Computed values

r2SCAN molecular dynamics run on magnesium oxide (MgO) (Fm-3m), Mg PKA, PKA bonded to 6 O, 184-atom supercell, T = 0 K, recoil about 3° off [211] and 37° from the direction to a bonded neighbor, impact parameter 1.1 Å with the O atom 3.5 Å ahead finished: max. PKA displacement (E_PKA = 11.9 eV) = 1.63 Å, max. PKA displacement (E_PKA = 14.3 eV) = 1.81 Å, max. PKA displacement (E_PKA = 17.2 eV) = 1.97 Å, max. PKA displacement (E_PKA = 20.6 eV) = 2.10 Å, max. PKA displacement (E_PKA = 24.8 eV) = 2.24 Å, max. PKA displacement (E_PKA = 29.7 eV) = 2.37 Å
r2SCAN molecular dynamics run on silicon (Si) (Fd-3m), Si PKA, 144-atom simulation box at 0 K, 4 bonded Si neighbours, knock-on along [1 0.31 -0.38] at 56° to the direction towards one of them, Si atom 4.5 Å forward along the recoil axis and 0.2 Å off it finished: max. PKA displacement (E_PKA = 6.91 eV) = 1.99 Å, max. PKA displacement (E_PKA = 8.29 eV) = 2.33 Å, max. PKA displacement (E_PKA = 9.95 eV) = 2.62 Å, max. PKA displacement (E_PKA = 11.9 eV) = 2.83 Å, max. PKA displacement (E_PKA = 14.3 eV) = 3.05 Å, max. PKA displacement (E_PKA = 15.7 eV) = 3.19 Å
r2SCAN molecular dynamics run on silicon nitride (Si₃N₄), N PKA, β-Si3N4 structure, on a threefold axis, bonded to 3 Si, 182-atom cell at 0 K, kicked along [-0.73 0.22 0.51 1], 40° from pointing at a bonded neighbour, on a line that passes 0.4 Å from the Si atom 4.3 Å ahead finished: max. PKA displacement (E_PKA = 11.9 eV) = 1.31 Å, max. PKA displacement (E_PKA = 14.3 eV) = 1.63 Å, max. PKA displacement (E_PKA = 15.7 eV) = 2.18 Å, max. PKA displacement (E_PKA = 17.2 eV) = 2.38 Å, max. PKA displacement (E_PKA = 20.6 eV) = 2.55 Å, max. PKA displacement (E_PKA = 24.8 eV) = 2.66 Å
r2SCAN molecular dynamics run on silicon carbide (SiC) (P6₃mc), Si PKA, 4H polytype, PKA on one of the inequivalent sites with 4 C nearest neighbors, 192-atom supercell at 0 K, recoil along [1 -0.01 -0.99 -0.23], 4° from the direction to a bonded neighbor, impact parameter 0.1 Å with the C atom 1.9 Å ahead finished: max. PKA displacement (E_PKA = 11.9 eV) = 0.79 Å, max. PKA displacement (E_PKA = 14.3 eV) = 0.86 Å, max. PKA displacement (E_PKA = 17.2 eV) = 0.94 Å, max. PKA displacement (E_PKA = 18.8 eV) = 0.99 Å, max. PKA displacement (E_PKA = 20.6 eV) = 1.04 Å